First-principles data

When a neutral vacant F site (VF) in cubic Cs2RbFeF6 (space group Fm-3m) (30-atom cell) is calculated with DFT-r2SCAN, the M_tot per cell is 14 Bohr magnetons.

When a K atom occupying a Ra lattice site (KRa) in cubic Ra2ZrSnO6 (space group Fm-3m) (1 in 8) is calculated with TASK (remark: doubtful), the M_tot per cell is 1 Bohr magnetons.

When a Mn atom occupying a Ga lattice site (MnGa) in chalcopyrite CuGaTe2 (1 in 10) is calculated with r2SCAN+rVV10 (remark: doubtful: the moment doesn't fit the electron count, so bands are partly filled on this k-mesh), the M_tot per cell is 4.749 Bohr magnetons and the maximum local spin moment is 4.376 Bohr magnetons.

When a N atom occupying an O lattice site (NO) (next to 2 Bi and 1 In) in orthorhombic InBiO4 (space group Cmmm) (1 in 16) is calculated with EV93, the M_tot per cell is 1 Bohr magnetons and the maximum local spin moment is 0.629 Bohr magnetons.

When a Bi atom occupying a Te lattice site (BiTe) (site 1 of 3) in monoclinic Cd4Hg4S5Te3 (space group Pm) (1 in 6) is calculated with DFT-HSE06 (remark: doubtful), the M_tot per cell is 0.500 Bohr magnetons and the maximum local spin moment is 0.143 Bohr magnetons.

We ran DFT-r2SCAN on a neutral vacant Ca site (VCa) in rhombohedral Ca2NBr (space group R-3m) (28-atom cell) and found that its M_tot per cell is 2.001 Bohr magnetons.

We ran rVV10 on a Hg atom occupying a Ga lattice site (HgGa) (site 1 of 3) in monoclinic GaTe (space group C2/m) (1 in 18) (remark: doubtful) and found that its M_tot per cell is 0.136 Bohr magnetons and its maximum local spin moment is 0.015 Bohr magnetons.

We ran rVV10 on a Sb atom occupying a Te lattice site (Sb_Te) (site 6 of 7) in trigonal Mo3VSeTe7 (space group P3m1) (1 in 21) (remark: doubtful: the moment doesn't fit the electron count, so bands are partly filled on this k-mesh) and found that its M_tot per cell is 2.91 Bohr magnetons and its maximum local spin moment is 0.950 Bohr magnetons.

We ran r2SCAN+rVV10 on a neutral vacant Hg site (VHg) in triclinic Cd2HgZnS4 (space group P1) (32-atom cell) (remark: doubtful: the moment doesn't fit the electron count, so bands are partly filled on this k-mesh) and found that its M_tot per cell is 1.253 Bohr magnetons and its maximum local spin moment is 0.153 Bohr magnetons.

We ran r2SCAN+rVV10 on a Zn atom occupying an Al lattice site (ZnAl) in tetragonal AgAlGeO4 (space group I-4) (1 in 5) and found that its M_tot per cell is 1 Bohr magnetons and its maximum local spin moment is 0.116 Bohr magnetons.

When a neutral vacant Hf site (VHf) in rhombohedral HfSeH2 (space group R3m) (32-atom cell) is calculated with N12 (remark: doubtful), the M_tot per cell is 0.444 Bohr magnetons and the maximum local spin moment is 0.115 Bohr magnetons.

When Rh substituting for Ag in AgAlO2 (space group Pna21) (1 in 8) is calculated with DFT-r2SCAN, the M_tot per cell is 2.011 Bohr magnetons and the maximum local spin moment is 1.552 Bohr magnetons.